compound & symmetry & case & theory & result \\
\hline
Bi2PtO4 & P4/ncc & (001) surface & r2SCAN meta-GGA & surface energy per unit area 0.51 J m-2 \\
Mg2Ir5AlB2 & P4/mbm, #127 & (310) facet & r2SCAN meta-GGA & surface energy per unit area 2.33 J m-2 \\
Ta3FeCo8 & C2/m, #12 & - & r2SCAN meta-GGA & shear modulus 87 GPa; E-modulus 234 GPa \\
MnFeTi2O6 & P1 & face: (0 1 -1) & r2SCAN+U & OER overpotential 0.80 V; ΔG(OH* → O*) 2.03 eV; OH adsorption free energy 0.89 eV \\